{"compound": "orthorhombic Cl1 Cs1 I2 Li2", "space_group": "Cmcm", "method": "DFT-HSE06", "calculated energy band gap [eV]": 5.13}
{"compound": "triclinic C₁₈H₃₄N₄O₆", "space_group": "P1̄", "method": "r2SCAN+rVV10 shifted to the HSE06 gap", "long-wavelength refractive index": 1.60, "high-frequency dielectric constant": 2.57, "index of refraction n for 589 nm light": 1.62, "optical birefringence (λ → ∞)": 0.074, "birefringence value (Δn) at λ = 589 nm": 0.078, "Abbe number": 54}
{"compound": "tetragonal Ag2 Ge2 Y1", "space_group": "I4/mmm", "method": "DFT-r2SCAN", "minimum Ge–Ge interatomic distance [Å]": 2.40, "minimum silver–germanium bond distance d_min [Å]": 2.63, "minimum yttrium–germanium bond distance d_min [Å]": 3.20}
{"compound": "orthorhombic B2 Pd3 Pt3", "space_group": "Cmcm", "method": "DFT-r2SCAN", "Pd 4d PDOS per atom integrated over occupied states": 9.2, "normalized first moment of the occupied Pd 4d projected density of states about EF [eV]": -3.00, "Pt 5d PDOS per atom integrated over occupied states": 8.9, "normalized first moment of the occupied Pt 5d projected density of states about EF [eV]": -3.67, "B 2p PDOS per atom integrated over occupied states": 2.4, "normalized first moment of the occupied B 2p projected density of states about EF [eV]": -5.29}